DFT results

ordered Hf0.75Ti0.25O2 in No. 12 was studied in vdW-DF-cx (remark: doubtful: it includes the strain energy of another functional's geometry), where its formation energy per atom equals -3.61 eV/atom.
Y2CuAgSn in No. 38 was studied in GGA-PBEsol, where its minimum optical phonon frequency ω_min at the Γ point (imaginary modes negative) equals 72.49 cm^-1.
Within PET-MAD-S 1.6+D3(BJ) (machine-learned potential), Al7P2Sb5 in No. 160 is found to have a minimum optical phonon frequency ω_min at the Γ point (imaginary modes negative) of 32.74 cm^-1, an average κL at 300 K of 22.05 W m⁻¹ K⁻¹, a phonon thermal conductivity perpendicular to the c-axis at 300 K of 24.10 W m⁻¹ K⁻¹, a lattice thermal conductivity in the c direction at 300 K of 17.96 W m⁻¹ K⁻¹ and an isotropic average of the lattice thermal conductivity tensor at 300 K in the absence of isotopic disorder of 22.34 W m⁻¹ K⁻¹.
In3As2 in No. 166 was studied in MS-B86bl, where its electronic density of states near the Fermi level (within about 0.2 eV) equals 0.348 states/eV per atom.
Within r²SCAN, ordered Ga0.6Al0.4Sb in No. 5 is found to have a calculated E_gap of 1.02 eV. In the lab, Ga0.6Al0.4Sb (alloy, F-43m) shows a band gap of 1.16 eV (300 K, cast ingot, p-type 8.6e17 to 2.8e18 cm-3, optical).
Within r²SCAN+D3(BJ), CaCdVO4 in No. 8 is found to have an effective mass of electrons of 2.56 m₀.
Ag2In2Se3S in Pm (+2% uniaxial strain along [010]) was studied in GGA-PBEsol, where its cell volume per atom equals 26.7 A^3/atom.
Within r²SCAN, TiSiC2 in No. 115 (+1.6% uniaxial strain along [100]) is found to have a calculated E_gap of 0.90 eV.